| crystal | system | functional | remark | result |
|---|---|---|---|---|
| uncoated beta-Mo2N(001) | ordered monolayer of the thiol C12H26S (R-SH → RS* + ½ H2, R = dodecyl) | rev-vdW-DF2 | this kind of calculation missed its lab check; r2SCAN+rVV10's magnetism here may be an artefact | packing density with the lowest energy per molecule (out of 3.69 and 5.54) 3.69 molecules/nm² |
| bare GeO2(110) in the rutile structure | ordered monolayer of the carboxylic acid C19H38O2 (R-COOH → RCOO* + H*, R = octadecyl, H* on a surface anion) | rev-vdW-DF2 | this kind of calculation missed its lab check; sensitive to the slab's thickness | packing density with the lowest energy per molecule (out of 2.8, 3.74 and 4.2) 3.74 molecules/nm² |
| bare RuAl(110) | ordered monolayer of the carboxylic acid C8H8O2 (R-COOH → RCOO* + ½ H2, R = benzyl) | BEEF-vdW on rev-vdW-DF2 geometries | this kind of calculation missed its lab check; r2SCAN+rVV10's magnetism here may be an artefact; at one density or more, a ring has leant over, and binds through its carbons | packing density with the lowest energy per molecule (out of 3.19 and 3.99) 3.99 molecules/nm² |
| Si(111), with one OH on each top Si atom | ordered monolayer of the aminosilane C10H17NSi (O-H* + R-SiMe2(NMe2) → O-SiMe2R* + HNMe2, R = phenyl) | optB88-vdW on rev-vdW-DF2 geometries | this kind of calculation missed its lab check; at one density or more, includes a rearrangement of the surface | packing density with the lowest energy per molecule (out of 2.23, 2.61 and 3.13) 2.23 molecules/nm² |
| clean θ-TaN(0001) slab terminated in Ta | ordered monolayer of the carboxylic acid C7H6O2 (R-COOH → RCOO* + ½ H2, R = phenyl) | r2SCAN+rVV10 on rev-vdW-DF2 geometries | this kind of calculation missed its lab check; at one density or more, a carboxylate has bent over, and binds through its carbon too; at one density or more, a packing with broken molecules is lower, so the layer may not last; at one density or more, a ring has leant over, and binds through its carbons | packing density with the lowest energy per molecule (out of 3.36, 3.84 and 4.48) 3.36 molecules/nm² |
| uncoated beta-Ga2O3(010) | ordered monolayer of the amine C6H7N (R-NH2 → RNH2*, R = phenyl) | optB88-vdW on rev-vdW-DF2 geometries | this kind of calculation missed its lab check | packing density with the lowest energy per molecule (out of 1.46, 2.91 and 4.37) 1.46 molecules/nm² |
| pristine (111) facet of Rh | ordered monolayer of the carboxylic acid C12H24O2 (R-COOH → RCOO* + ½ H2, R = undecyl) | BEEF-vdW on rev-vdW-DF2 geometries | this kind of calculation missed its lab check | packing density with the lowest energy per molecule (out of 4.02, 4.6 and 5.36) 5.36 molecules/nm² |
| bare rutile TiO2(110) | ordered monolayer of the sulfonic acid C4H10O3S (R-SO3H → RSO3* + H*, R = butyl, H* on a surface anion) | BEEF-vdW on rev-vdW-DF2 geometries | this kind of calculation missed its lab check; sensitive to the slab's thickness; at one density or more, not every molecule is bonded to the surface; at one density or more, protons moved, so the layer isn't quite the equation's product | packing density with the lowest energy per molecule (out of 2.61, 3.49 and 5.23) 2.61 molecules/nm² |
| bare Al(111) | ordered monolayer of the thiol C4H10S (R-SH → RS* + ½ H2, R = butyl) | optB88-vdW on rev-vdW-DF2 geometries | this kind of calculation missed its lab check | packing density with the lowest energy per molecule (out of 3.63, 4.15 and 4.84) 3.63 molecules/nm² |
| unfunctionalized MgO(100) | ordered monolayer of the amine C10H6F17N (R-NH2 → RNH2*, R = 1H,1H,2H,2H-perfluorodecyl) | BEEF-vdW on rev-vdW-DF2 geometries | this kind of calculation missed its lab check | packing density with the lowest energy per molecule (out of 2.84, 3.25 and 3.79) 3.79 molecules/nm² |
| hydroxylated α-Al2O3(0001) (15.3 bridging OH/nm²) | ordered monolayer of the silanetriol C11H27NO3Si (O-H* + R-Si(OH)3 → O-Si(OH)2R* + H2O, R = 11-aminoundecyl) | r2SCAN+rVV10 on rev-vdW-DF2 geometries | this kind of calculation missed its lab check; the silanes aren't cross-linked | packing density with the lowest energy per molecule (out of 3.41 and 5.11) 3.41 molecules/nm² |
| pristine (110) facet of Cu | ordered monolayer of the thiol C4H10S (R-SH → RS* + ½ H2, R = butyl) | rev-vdW-DF2 | this kind of calculation missed its lab check; without the metal adatoms that real thiolates bind | packing density with the lowest energy per molecule (out of 3.72, 4.46 and 5.58) 4.46 molecules/nm² |
| pristine (111) facet of Ag | ordered monolayer of the alcohol C8H18O (R-OH → RO* + ½ H2, R = octyl) | optB88-vdW on rev-vdW-DF2 geometries | this kind of calculation missed its lab check | packing density with the lowest energy per molecule (out of 3.97, 4.63 and 5.56) 4.63 molecules/nm² |
| unfunctionalized AlN(10-10) | ordered monolayer of the amine C10H6F17N (R-NH2 → RNH2*, R = 1H,1H,2H,2H-perfluorodecyl) | optB88-vdW on rev-vdW-DF2 geometries | this kind of calculation missed its lab check; at one density or more, protons moved, so the layer isn't quite the equation's product | packing density with the lowest energy per molecule (out of 2.16, 2.59 and 3.24) 2.59 molecules/nm² |
| pristine (110) facet of W | ordered monolayer of the carboxylic acid C12H22O2 (R-COOH → RCOO* + ½ H2, R = undec-10-enyl) | optB88-vdW on rev-vdW-DF2 geometries | this kind of calculation missed its lab check; at one density or more, a carboxylate has bent over, and binds through its carbon too | packing density with the lowest energy per molecule (out of 3.54, 4.04 and 4.72) 3.54 molecules/nm² |
| pristine (111) facet of Ir | ordered monolayer of the alcohol C10H5F17O (R-OH → RO* + ½ H2, R = 1H,1H,2H,2H-perfluorodecyl) | optB88-vdW on rev-vdW-DF2 geometries | this kind of calculation missed its lab check | packing density with the lowest energy per molecule (out of 2.24, 2.62 and 3.14) 3.14 molecules/nm² |
| unfunctionalized GaN(10-10) | ordered monolayer of the carboxylic acid C12H22O2 (R-COOH → RCOO* + H*, R = undec-10-enyl, H* on a surface anion) | optB88-vdW on rev-vdW-DF2 geometries | this kind of calculation missed its lab check | packing density with the lowest energy per molecule (out of 2.43, 3.04 and 4.06) 3.04 molecules/nm² |
| bare Cu2O(111) | ordered monolayer of the carboxylic acid C12H25NO2 (R-COOH → RCOO* + H*, R = 11-aminoundecyl, H* on a surface anion) | r2SCAN+rVV10 on rev-vdW-DF2 geometries | this kind of calculation missed its lab check; a non-stoichiometric surface may be more stable; at one density or more, not every molecule is bonded to the surface; at one density or more, protons moved, so the layer isn't quite the equation's product; at one density or more, includes a rearrangement of the surface | packing density with the lowest energy per molecule (out of 3.23 and 4.84) 3.23 molecules/nm² |
| bare tetragonal SrTiO3(001), TiO2-ended | ordered monolayer of the sulfonic acid C18H38O3S (R-SO3H → RSO3* + H*, R = octadecyl, H* on a surface anion) | optB88-vdW on rev-vdW-DF2 geometries | this kind of calculation missed its lab check | packing density with the lowest energy per molecule (out of 2.2, 3.3 and 4.95) 3.30 molecules/nm² |
| pristine (111) facet of Pd | ordered monolayer of the carboxylic acid C7H6O2 (R-COOH → RCOO* + ½ H2, R = phenyl) | optB88-vdW on rev-vdW-DF2 geometries | this kind of calculation missed its lab check; r2SCAN+rVV10's magnetism here may be an artefact; at one density or more, without spin, though the layer may be magnetic | packing density with the lowest energy per molecule (out of 3.81, 4.36 and 5.09) 5.09 molecules/nm² |
| unfunctionalized TiN(100) | ordered monolayer of the thiol C7H8S (R-SH → RS* + ½ H2, R = benzyl) | r2SCAN+rVV10 on rev-vdW-DF2 geometries | this kind of calculation missed its lab check | packing density with the lowest energy per molecule (out of 3.2, 3.74 and 4.48) 3.74 molecules/nm² |
| bare Au(111) | ordered monolayer of the alkyne C8H6 (R-C≡CH → RCC* + ½ H2, R = phenyl) | optB88-vdW on rev-vdW-DF2 geometries | this kind of calculation missed its lab check; without the herringbone reconstruction | packing density with the lowest energy per molecule (out of 3.43, 3.92 and 4.58) 4.58 molecules/nm² |
| pristine (110) facet of Ta | ordered monolayer of the thiol C11H22S (R-SH → RS* + ½ H2, R = undec-10-enyl) | BEEF-vdW on rev-vdW-DF2 geometries | this kind of calculation missed its lab check | packing density with the lowest energy per molecule (out of 3.72, 4.35 and 5.21) 3.72 molecules/nm² |